Compound & Symmetry & Functional & Remark & Result \\
\hline
RbTlSiSe3 & P1 & DFT-HSE06 & - & computed band gap 2.61 eV \\
K3LaBr6 & C2/m & DFT (LDA) & doubtful: it includes the strain energy of another functional's geometry & formation energy from the elements -2.06 eV per atom \\